First-principles data

We ran r2SCAN on the point defect As_{i} in Pt2Ge3 in Pnma and found that its V(host + one As atom) − V(host) is 23.7 Å³ and its change in total magnetic moment of the cell on adding one As atom is 0.00 Bohr magnetons.